Computed values

When Be at the Mg position (Be_Mg) in spinel magnesium orthogermanate (site fraction 1/8) is calculated with mBEEF (remark: doubtful: it includes the strain energy of another functional's geometry), the substitution energy is 1.58 eV. We ran PBEsol on a LaCoGe₂(001) slab (Cmcm, orthorhombic) (slab thickness = 8.4 Å) and found that its surface energy is 1.31 J/m2. When Y5PtSe4 (I4/mmm) is calculated with PBEsol, the elastic constant C44 is 26.03 GPa, the Poisson's ratio (Hill average) is 0.298, the longitudinal speed of sound in a polycrystal is 4.464 km/s, the transverse speed of sound in a polycrystal is 2.395 km/s and the elastic Debye temperature is 278.9 K. When Sr substituting for K in KTiF2Cl2 (P4/mmm) (1 in 4) is calculated with r2SCAN, the density of states within about 0.4 eV of the Fermi level is 0.251 states/eV per atom, the spin polarisation near the Fermi level is 99.86 %, the net spin moment of the cell is 5 μB and the largest spin moment on one atom is 0.944 μB. We ran r2SCAN on BaBiLiSSe₂ (Cmcm, orthorhombic) and found that its lattice constant a is 4.273 Å, its lattice constant b is 13.99 Å, its lattice constant c is 10.61 Å, its density is 5.688 g/cm³, its mean distance to the nearest neighbour is 2.696 Å and its mean distance from Li to its 4 nearest neighbours is 2.539 Å. We ran r2SCAN on PtSe (P6₃/mmc, hexagonal) and found that its density of states within about 0.4 eV of the Fermi level is 0.544 states/eV per atom. We ran r2SCAN+rVV10 on Bi at the Sn position (Bi_Sn) in orthorhombic tin(II) selenide (Pnma, orthorhombic) (site fraction 1/16) and found that its lattice constant a is 11.62 Å, its lattice constant b is 4.100 Å, its lattice constant c is 4.535 Å, its mean distance from the doped site to its 3 nearest neighbours is 2.800 Å and its change in volume per atom is -0.544 %. When an atomically thin sheet of HfZrS₃Se (C2/m, monoclinic) (number of layers: 5) is calculated with HSEsol, the electron affinity is 5.23 eV.